## amorphous La40Zr31Ti29 oxide
r2SCAN with HSE06's shift results
remark: a learned potential made the glass
calculated Tauc bandgap E_g: 4.622 eV
index of refraction at 633 nm: 2.160

## Al0.46Hf0.39Sc0.15O1.7 glass
r2SCAN with HSE06's shift results
remark: a learned potential made the glass
calculated Tauc bandgap E_g: 5.713 eV
index of refraction at 633 nm: 1.921

## amorphous Ta65Bi13Si9Te13 oxide
r2SCAN with HSE06's shift results
remark: a learned potential made the glass
calculated Tauc bandgap E_g: 4.501 eV
index of refraction at 633 nm: 2.091

## amorphous Zr57Ba33Ti10 oxide
r2SCAN with HSE06's shift results
remark: a learned potential made the glass
calculated Tauc bandgap E_g: 4.903 eV
index of refraction at 633 nm: 2.012

## Al0.35Si0.27Hf0.23Zr0.15O1.82 glass
r2SCAN with HSE06's shift results
remark: a learned potential made the glass
calculated Tauc bandgap E_g: 5.707 eV
index of refraction at 633 nm: 1.806

## amorphous Al60Si21Ge10Y9 oxide
r2SCAN with HSE06's shift results
remark: a learned potential made the glass
calculated Tauc bandgap E_g: 5.440 eV
index of refraction at 633 nm: 1.679

## amorphous In46Sn27Ga14Zn13 oxide
r2SCAN with HSE06's shift results
remark: a learned potential made the glass
calculated Tauc bandgap E_g: 2.187 eV
index of refraction at 633 nm: 2.080

## Al0.53B0.29Si0.18O1.59 glass
r2SCAN with HSE06's shift results
remark: a learned potential made the glass
calculated Tauc bandgap E_g: 6.490 eV
index of refraction at 633 nm: 1.574

## aluminum silicon oxynitride glass (Al0.7Si0.3O1.262N0.259)
r2SCAN with HSE06's shift results
remark: a learned potential made the glass
calculated Tauc bandgap E_g: 5.375 eV
index of refraction at 633 nm: 1.712

## Se0.39S0.31As0.3 glass
r2SCAN with HSE06's shift results
remark: a learned potential made the glass; this method failed a lab check: Tauc gap, between like materials
calculated Tauc bandgap E_g: 1.730 eV

## Se0.5Sb0.24Ga0.19S0.07 glass
r2SCAN with HSE06's shift results
remark: a learned potential made the glass; this method failed a lab check: Tauc gap, between like materials
calculated Tauc bandgap E_g: 1.315 eV

## As0.4Se0.35Ge0.25 glass
r2SCAN with HSE06's shift results
remark: a learned potential made the glass; this method failed a lab check: Tauc gap, between like materials
calculated Tauc bandgap E_g: 1.049 eV

## silicon barium strontium oxynitride glass (Si0.62Ba0.33Sr0.05O0.896N0.483)
r2SCAN with HSE06's shift results
remark: a learned potential made the glass
calculated Tauc bandgap E_g: 4.490 eV
index of refraction at 633 nm: 1.788

## Te0.39Ge0.32Si0.29 glass
r2SCAN with HSE06's shift results
remark: a learned potential made the glass; this method failed a lab check: Tauc gap, between like materials
calculated Tauc bandgap E_g: 0.658 eV

## hafnium zirconium lanthanum aluminum oxynitride glass (Hf0.39Zr0.27La0.26Al0.08O0.877N0.635)
r2SCAN with HSE06's shift results
remark: a learned potential made the glass
calculated Tauc bandgap E_g: 3.321 eV
index of refraction at 633 nm: 2.370

## Se0.55Si0.37Ge0.08 glass
r2SCAN with HSE06's shift results
remark: a learned potential made the glass; this method failed a lab check: Tauc gap, between like materials
calculated Tauc bandgap E_g: 1.872 eV

## Si0.53Al0.29Ca0.13Ti0.05O1.72 glass
r2SCAN with HSE06's shift results
remark: a learned potential made the glass
calculated Tauc bandgap E_g: 4.141 eV
index of refraction at 633 nm: 1.601

## amorphous Nb60Hf33Te7 oxide
r2SCAN with HSE06's shift results
remark: a learned potential made the glass
calculated Tauc bandgap E_g: 4.213 eV
index of refraction at 633 nm: 2.159

## non-crystalline Hf17.5La12.9Al7.6O54.6N7.4
r2SCAN with HSE06's shift results
remark: a learned potential made the glass
calculated Tauc bandgap E_g: 4.233 eV
index of refraction at 633 nm: 2.091

## Ta0.9Ti0.1O2.45 glass
r2SCAN with HSE06's shift results
remark: a learned potential made the glass
calculated Tauc bandgap E_g: 4.556 eV
index of refraction at 633 nm: 2.130

## Hf0.49Si0.26La0.25O1.88 glass
r2SCAN with HSE06's shift results
remark: a learned potential made the glass
calculated Tauc bandgap E_g: 5.788 eV
index of refraction at 633 nm: 1.928

## amorphous Hf66Al20La14 oxide
r2SCAN with HSE06's shift results
remark: a learned potential made the glass
calculated Tauc bandgap E_g: 5.691 eV
index of refraction at 633 nm: 2.017

## Si0.77K0.23O1.66 glass
r2SCAN with HSE06's shift results
remark: a learned potential made the glass
calculated Tauc bandgap E_g: 6.457 eV
index of refraction at 633 nm: 1.478

## HfTiOx glass (Hf:Ti = 77:23)
r2SCAN with HSE06's shift results
remark: a learned potential made the glass
calculated Tauc bandgap E_g: 4.236 eV
index of refraction at 633 nm: 2.181